We ran PBEsol on Hf2FeMg in P4/mmm (remark: doubtful) and found that its mean Fermi velocity is 2.706 10⁵ m/s.